DFT results

formula  symmetry  method  result
Li8Pr7Ge10  Cmmm  DFT (r2SCAN)  Fermi-level density of states 0.14 per eV per atom
orthorhombic Sc₅TiIn₆  Immm  DFT (r2SCAN)  volume per atom 21.8 Å3/atom
cubic Ni₄AgIn  F4̄3m  DFT (r2SCAN)  per-atom electron population of the occupied Ni(3d) states 8.9; centre of gravity of the occupied Ni 3d states with respect to the Fermi energy -1.79 eV; per-atom electron population of the occupied Ag(4d) states 9.8; centre of gravity of the occupied Ag 4d states with respect to the Fermi energy -5.16 eV; per-atom electron population of the occupied In(5s) states 1.2; centre of gravity of the occupied In 5s states with respect to the Fermi energy -6.98 eV
rhombohedral ordered ScTe₀.₅Se₀.₅  R3m  DFT (r2SCAN)  bulk modulus K 78 GPa
cubic HfCu₄Al  F4̄3m  DFT (r2SCAN)  volume per atom 13.6 Å3/atom
rhombohedral LaYO₂  R3̄m  DFT (r2SCAN)  C11 143 GPa; C12 63.0 GPa; C13 70.4 GPa; C33 218 GPa; C44 41.8 GPa; C14 -11.3 GPa
tetragonal PdAg₉Au₂  P4/mmm  DFT (r2SCAN)  Ag–Ag nearest-neighbor distance 2.86 Å; Pd–Ag nearest-neighbor distance 2.86 Å; Ag–Au nearest-neighbor distance 2.90 Å
cubic Y₃Fe₂Al₃O₁₂  Ia3̄d  hybrid DFT (HSE06)  computed smallest direct gap 4.22 eV